crystal	symmetry	case	functional	remark	result
CdZn2Se3	Cc, no. 9	(010)-oriented surface, 18.4 Å film	DFT-r2SCAN	-	calculated energy gap 1.80 eV
AuAlS2	C2/c	(001) surface, 11.7 Å film	rev-vdW-DF2	-	ionisation energy 5.88 eV
KMgSbCl6	P312	-	DFT-r2SCAN	-	volume 29.7 Å3/atom
Na2Li2CaBi2	R-3m, no. 166	P_{Bi} defect, 1 in 8	rev-vdW-DF2	-	calculated max. energy gap near EF 0.410 eV; calculated E_LUMO − E_HOMO 0.410 eV
Cd2Hg3S2Se3	Cm	-	PET-MAD-S 1.6 (machine-learned potential)	-	formation energy from the elements -0.46 eV/atom
Ta2WMoS8	P-6m2, no. 187	-	DFT (LDA)	-	electronic DOS in a window of about ±0.4 eV centered on the Fermi energy 0.342 states/eV per atom
NaFeGe2O6	C2/c	(110) surface, 13.1 Å film	DFT-HSE06	not the ground state	surface formation energy 0.58 J m-2
Al2MnWO8	Cmmm, no. 65	-	DFT-r2SCAN	-	unit-cell parameter a 6.215 Å; lattice constant b 6.473 Å; unit-cell edge length c 5.728 Å